DFT results

DFT-r2SCAN run on Hf2NiAl3 [No. 166] finished: shear modulus of elasticity = 104 GPa, Young's modulus = 250 GPa
r²SCAN+rVV10 with HSE06 band edges run on CuInSe2(110) [I-42d] covered by RbBr(100) [Fm-3m], lattice match 2 finished: VBO (film relative to the substrate) = -2.21 eV, CBO (film relative to the substrate) = 2.40 eV
r²SCAN+rVV10 with HSE06 band edges run on Fm-3m Cu(111) on P-3m1 Nd2O3(0001) (remark: this method failed a lab check: a barrier's change between two metals on one substrate; 4f levels left out) finished: Ec − EF at the interface = 1.82 eV, EF − Ev at the interface = 3.45 eV
r²SCAN+rVV10 with HSE06 band edges run on Cu2GeS3(010) [Cc] covered by BN(110) [F-43m] finished: VBO (film relative to the substrate) = -2.23 eV, CBO (film relative to the substrate) = 2.33 eV
r²SCAN+rVV10 run on V(100) [Im-3m]/SrZrO3(100) [Pm-3m] (remark: this method failed a lab check: work of separation) finished: interfacial work of separation = 2.69 J/m2
DFT-r2SCAN run on MoW deposited on amorphous HfO2 (remark: a learned potential made the glass) finished: work function of the metal surface exposed by separating the interface = 4.12 eV, unrelaxed work of separation = 2.67 J/m2
r²SCAN+rVV10 run on Cd(0001)/single-layer PtS2 contact finished: unrelaxed work of separation W_sep = 0.562 J/m2, interfacial spacing = 2.96 angstrom, work function Φ of the contact = 3.87 eV, ΔE_vac on adding the sheet = 1.00 eV
r²SCAN+rVV10 run on Au(001)/SnO2(110) (rutile type) (remark: this method failed a lab check: a work of adhesion's change between two substrates) finished: interfacial work of separation = 1.18 J/m2, work of adhesion (capped at twice the metal surface energy) = 1.18 J/m2, contact angle θ = 98.9 degrees
r²SCAN+rVV10 run on ScF3(100) [Pm-3m]/BaSnO3(100) [Pm-3m] finished: interfacial work of separation = 0.392 J/m2, shortest film–substrate distance = 2.15 angstrom, interface dipole Δ = -1.01 eV
DFT-r2SCAN run on Sb/InAlAs2(110) metal-semiconductor junction finished: interfacial energy = 0.631 J/m2
r²SCAN+rVV10 run on Fm-3m Fe3Si(110) on Pm-3m TaIr3(110) finished: interfacial work of separation = 5.14 J/m2, shortest film–substrate distance = 2.51 angstrom, contact potential difference Φ(film) − Φ(substrate) = 0.298 eV
r²SCAN+rVV10 with HSE06 band edges run on R-3 Ba2BiSbO6(11-20) on F-43m BAs(110) finished: VBO (film relative to the substrate) = -1.20 eV, CBO (film relative to the substrate) = -0.256 eV
r²SCAN+rVV10 run on Ge(100) [Fd-3m]/AlSb(100) [F-43m] finished: interfacial work of separation = 1.39 J/m2, shortest film–substrate distance = 2.43 angstrom, interface dipole Δ = 0.0915 eV
r²SCAN+rVV10 run on Lu(10-10) [P63/mmc]/Si(100) [Fd-3m] (remark: this method failed a lab check: work of separation) finished: interfacial work of separation = 2.96 J/m2
r²SCAN+rVV10 run on I4/mcm CuAl2(110) on P63/mmc LaSeF(10-10), fit 2 finished: shortest film–substrate distance = 1.80 angstrom, interface dipole Δ = 1.00 eV
DFT-r2SCAN run on ScNiSn [No. 62] finished: E_f = -0.65 eV per atom
r²SCAN+rVV10 with HSE06 band edges run on Pnma MoO3(100) on F-43m BN(110) finished: VBO (film relative to the substrate) = -1.77 eV, CBO (film relative to the substrate) = -4.36 eV
r²SCAN+rVV10 run on R3m MoS2(0001) on F-43m InP(110), fit 3 finished: interfacial work of separation = 0.253 J/m2, shortest film–substrate distance = 3.12 angstrom, interface dipole Δ = 0.0853 eV
r²SCAN+rVV10 with HSE06 band edges run on 1L-TiNBr/1L-W0.25Mo0.75S2 (remark: this method failed a lab check: barrier for holes) finished: VBO (bottom layer relative to the top layer) = 0.801 eV
HSE06 with r²SCAN's spin-orbit shift run on 1L-PtSeTe/1L-MoTeS (remark: unreliable, as it has next to no gap) finished: computed band gap Eg of the bottom layer = 1.49 eV, computed band gap Eg of the top layer = 1.13 eV
r²SCAN+rVV10 with HSE06 band edges run on HfZrO4(001) [P-1] [baddeleyite (001)] with a W(100) [Pm-3n] overlayer (remark: this method failed a lab check: a barrier's change between two metals on one substrate) finished: Ec − EF at the interface = 1.49 eV, EF − Ev at the interface = 3.88 eV
r²SCAN+rVV10 run on Pm-3n Nb3Te(110) on I-42d AgInTe2(110) finished: shortest film–substrate distance = 2.76 angstrom, interface dipole Δ = -1.20 eV
r²SCAN+rVV10 run on La4Cu5Sb8 [P4mm] (remark: the crystal is unstable) finished: energy released on reaction with solid magnesium = 1.16 eV per Mg atom
r²SCAN+rVV10 run on NbSe2(0001) [P63/mmc]/BN(0001) [P63/mmc] finished: shortest film–substrate distance = 3.37 angstrom, interface dipole Δ = 0.250 eV